Crystal  Symmetry  Functional  Maximum clamped Pockels coefficient r^S [pm/V]  Clamped Pockels figure of merit n³r maximised over direction [pm/V]  Maximum clamped EO figure of merit n³r/εr (εr in the field direction) [pm/V]
tetragonal RaBaN2H2  P4mm, no. 99  at 0 K, r2SCAN  13.52  127.8  6.22